DFT results

Calculations on lutetium monogermanide (LuGe) [P2_1/m, no. 11] with SCAN yield a density of electronic states g(E) within roughly 0.4 eV on either side of the Fermi level of 0.425 states/eV per atom.
Calculations on the (100) surface plane of Tl2CaI4 [C2/m, no. 12] (19.6 Å thick layer) with DFT-PBEsol (remark: doubtful: the cells may differ in a second way, such as a distortion that only some of them made, so their differences needn't come from the stated change) yield an EA of 3.2 eV.
Calculations on Ga4CaO7 [C2/c, no. 15] with WC (remark: doubtful: it includes the strain energy of another functional's geometry) yield an enthalpy of formation of -2.0 eV/atom.
Calculations on In3CuAl3Ge2 [P-62m] with PBEsol+D3(BJ) yield an average volume per atom of 18 A^3/atom.